Simulation summary

## Ti3TaC2As2 (P3m1), N substituting for C (next to 6 Ti), 1 in 8
OFR2 results
remark: doubtful: it includes the strain energy of another functional's geometry
substitutional energy: -1.82 eV

## ThIrSi<sub>3</sub> (I4mm), neutral V<sub>Th</sub> center, 25-atom cell
GGA-PBEsol results
density of states within about 0.4 eV of the Fermi energy: 0.354 states/eV per atom

## chalcopyrite MgGeAs<sub>2</sub>, Pt<sub>Mg</sub> center, 1 in 8
HSE results
computed E<sub>gap</sub> (HOMO-LUMO): 0.421 eV

## Bi<sub>3</sub>GaO<sub>6</sub> (P2<sub>1</sub>/c), F<sub>O</sub> center (site 2 of 3), 1 in 24
GGA-PBEsol results
a-axis lattice constant: 5.511 angstrom
b: 6.288 angstrom
c-axis length: 9.662 angstrom
d<sub>avg</sub> (doped site to nearest atom): 2.033 angstrom
change in average atomic volume: 1.750 %

## LaCoAl (Pbcm)
GGA-PBEsol results
density of states within about 0.4 eV of the Fermi energy: 0.773 states/eV per atom

## RuCu<sub>4</sub>Ni<sub>4</sub> (I4/mmm)
r²SCAN results
ΔE<sub>f</sub>: 0.13 eV atom⁻¹

## Z-phase TaCrN
GGA-PBEsol results
a-axis lattice constant: 2.993 angstrom
c-axis length: 7.287 angstrom
density ρ: 12.56 g/cm^3
mean NN distance: 2.070 angstrom
shortest interatomic distance: 2.036 angstrom

## GeP (R3m), two-dimensional (2D) nanosheet, 1 layer
HSE06+BSE results
electron–hole binding energy of the lowest direct excitonic state: 0.499 eV
lowest dipole-allowed exciton energy: 2.458 eV

## VAu (P21/m), (010) surface, 8.2 Å film
PBEsol+D3(BJ)-ATM results
density of states within about 0.2 eV of the Fermi energy: 0.787 states/eV per atom

## Sn4SeSTe2 (Pm)
SCAN+rVV10 results
computed band gap: 0.40 eV

## Pb<sub>5</sub>Sn<sub>2</sub>S<sub>7</sub> (P-1)
GGA-PBEsol results
remark: without LO-TO splitting
top zone-centre optical mode: 220 cm^-1

## Y<sub>4</sub>CuIn (P2<sub>1</sub>/m), (0 1 0) facet, 3.5 Å film
r²SCAN results
E<sub>surf</sub>: 1.16 J m-2